Crystal & Symmetry & Method & Remark & Result \\
\hline
SrZnO2 & No. 33 & hybrid DFT (HSE06) & doubtful & hole mass (harmonic mean over directions) 6.200 m_e \\
Li2YLuF8 & I-4 & WC & doubtful & hole mass (harmonic mean over directions) 7.321 m_e \\
Mg2NbN3 & No. 15 & DFT (r2SCAN) & - & hole mass (harmonic mean over directions) 0.663 m_e; shear modulus (Hill average) 76.94 GPa; Young's modulus (Hill average) 198.6 GPa; Poisson's ratio (Hill average) 0.291; longitudinal speed of sound in a polycrystal 7.917 km/s; transverse speed of sound in a polycrystal 4.302 km/s \\
AlGa4Sb3Se3 & Pmm2 & DFT-PBEsol & doubtful: the gap is so narrow that the bands may be inverted & hole mass (harmonic mean over directions) 0.227 m_e \\
ordered CaAl0.5Ga0.5AsO & No. 8 & HISS & - & hole mass (harmonic mean over directions) 0.281 m_e \\
RbAuS2 & No. 127 & rev-vdW-DF2 & doubtful & hole mass (harmonic mean over directions) 0.958 m_e \\
B2NP & No. 26 & DFT-PBEsol & - & hole mass (harmonic mean over directions) 0.267 m_e; shear modulus (Hill average) 217.0 GPa; Young's modulus (Hill average) 497.9 GPa; Poisson's ratio (Hill average) 0.147; Vickers hardness (empirical estimate) 32.77 GPa \\
InGa2AlO6 & R-3 & DFT-PBEsol & - & hole mass (harmonic mean over directions) 1.883 m_e; shear modulus (Hill average) 92.21 GPa; Young's modulus (Hill average) 235.7 GPa; elastic constant C11 376.4 GPa; elastic constant C12 149.8 GPa \\